First-principles data

| compound | space group | theory | result |
|---|---|---|---|
| Sn3Bi | P4/mmm | r2SCAN+rVV10 | optical absorption per unit volume of a small spherical particle in water between 400 and 700 nm 3.5 μm²/μm³; optical absorption per unit volume of a small spherical particle in water between 700 and 1350 nm 0.74 μm²/μm³ |
| Sr3TeO4I2 | Amm2 | r2SCAN shifted to the HSE06 gap | direct absorption edge (α = 1 μm⁻¹) 4.63 eV; theoretical onset energy in excess of the band gap E_g 0.38 eV; direct absorption edge (α = 10 μm⁻¹) 5.15 eV; α_dir(589 nm) 0.00 per μm; limiting efficiency of a 0.5-micrometre-thick solar cell based on the direct absorption spectrum 0.0 % |